Simulation summary

With HSE, we obtain for selenium-site chlorine (Cl_Se) in 2H-MoSe₂ (remark: a charge may not be stable; this method missed its lab check) a lowest stable charge of -1 e. Calculations on silicon-site copper (Cu_Si) in 3C-SiC with HSE (remark: a charge may not be stable; this method missed its lab check) yield a lowest stable charge of -2 e. With HSE, we obtain for silicon-site gold (Au_Si) in alpha-Si₃N₄ (6c Wyckoff site, 4 N neighbors, mean distance 1.74 Å) a lowest stable charge of -3 e. Calculations on molybdenum in an interstitial position (Moᵢ) in cubic BN with DD-RSH-CAM (remark: a lower state may be missing; this method missed its lab check) yield a lowest stable charge of -2 e. Calculations on chlorine in an interstitial position (Clᵢ) in MgO (space group #225) with DD-RSH-CAM (remark: a lower state may be missing; a further charge may be stable; this method missed its lab check) yield a lowest stable charge of -1 e. Calculations on Pt on Ga's site in β-Ga2O3 (space group C2/m) (on the 4i site with 6 O neighbours at a mean 2.00 Å) with HSE (remark: a lower state may be missing; a further charge may be stable) yield a lowest stable charge of -1 e. With DD-RSH-CAM, we obtain for zinc in an interstitial position (Znᵢ) in InSb-I (remark: a lower state may be missing; a further charge may be stable; this method missed its lab check) a lowest stable charge of 0.00 e. With DD-RSH-CAM, we obtain for aluminum-site antimony (Sb_Al) in wurtzite AlN (space group #186) (remark: a charge may not be stable; a further charge may be stable) a lowest stable charge of -4 e. With r²SCAN with HSE06 band edges, we obtain for tantalum-site germanium (Ge_Ta) in B-Ta₂O₅ (remark: a charge may not be stable; a further charge may be stable; this method missed its lab check) a lowest stable charge of -3 e. With DD-RSH-CAM, we obtain for gallium-site arsenic (As_Ga) in zinc blende GaSb (space group #216) (remark: a further charge may be stable) a lowest stable charge of 0.00 e. With DD-RSH-CAM, we obtain for aluminum-site lanthanum (La_Al) in ordered Sc₀.₁₂₅Al₀.₈₇₅N (space group #8) (ordered alloy, Wyckoff position 2a, coordinated by 4 N at an average distance of 1.91 Å) a lowest stable charge of -1 e. With DD-RSH-CAM, we obtain for cobalt in an interstitial position (Coᵢ) in zinc blende GaAs (remark: a lower state may be missing; a further charge may be stable; this method missed its lab check) a lowest stable charge of 0.00 e. Calculations on Cu on Al's site in In3AlAs4 (space group P-43m) (an ordered alloy) with DD-RSH-CAM (remark: a charge may not be stable; this method missed its lab check) yield a lowest stable charge of -2 e. Calculations on interstitial Ru in α-AlF3 (space group R-3c) with r²SCAN with HSE06 band edges (remark: a lower state may be missing; a further charge may be stable) yield a lowest stable charge of -2 e. Calculations on lead-site silver (Ag_Pb) in PbZrO₃ (space group #55) (at the 4h position with 8 O nearest neighbours, average bond length 2.73 Å) with r²SCAN with HSE06 band edges (remark: a charge may not be stable; this method missed its lab check) yield a lowest stable charge of -3 e. Calculations on molybdenum-site indium (In_Mo) in α-MoTe₂ with r²SCAN+rVV10 with HSE06 band edges (remark: a charge may not be stable; a further charge may be stable; this method missed its lab check) yield a lowest stable charge of -2 e. With r²SCAN with HSE06 band edges, we obtain for silicon-site niobium (Nb_Si) in zinc blende Ge₀.₅Si₀.₅ a lowest stable charge of -1 e. With r²SCAN with HSE06 band edges, we obtain for interstitial Al in zinc-blende CdS (space group F-43m) (remark: a lower state may be missing; a further charge may be stable; the guest may have taken a host atom's site) a lowest stable charge of 1 e. Calculations on manganese in an interstitial position (Mnᵢ) in anatase TiO₂ with r²SCAN with HSE06 band edges (remark: a lower state may be missing; a further charge may be stable) yield a lowest stable charge of 1 e. Calculations on lithium-site copper (Cu_Li) in ferroelectric LiNbO₃ (space group #161) with HSE (remark: a further charge may be stable; this method missed its lab check) yield a lowest stable charge of 0.00 e. With HSE, we obtain for molybdenum in an interstitial position (Moᵢ) in YAG (Y₃Al₅O₁₂) (space group #230) (remark: a lower state may be missing; a further charge may be stable; this method missed its lab check) a lowest stable charge of 0.00 e. Calculations on argon in an interstitial position (Arᵢ) in ZrO₂ (space group #29) with HSE (remark: the carriers may be the host's own; a lower state may be missing; a further charge may be stable; this method missed its lab check) yield a lowest stable charge of -2 e. Calculations on zirconium-site vanadium in ordered PbZr₀.₅Ti₀.₅O₃ (space group #160) with DD-RSH-CAM (remark: the carriers may be the host's own; a charge may not be stable; this method missed its lab check) yield a lowest stable charge of -3 e. With r²SCAN+rVV10 with HSE06 band edges, we obtain for molybdenum-site sodium (Na_Mo) in rhombohedral MoS₂ (remark: a charge may not be stable) a lowest stable charge of -3 e.